Within RPBE, a near-interface Si dangling bond with one Ge and two Si back-bonds at SiO2-covered Si0.75Ge0.25(110) strained to Si (0.8 Å into the Si0.75Ge0.25 from interface 2, total charge 0, reaction: Si• + H2 → Si-H + H) (remark: one path at one site in one model; the same calculation in HSE06 missed its lab check) is found to have a reaction energy referenced to isolated reactants, with the products fully separated of 1.47 eV.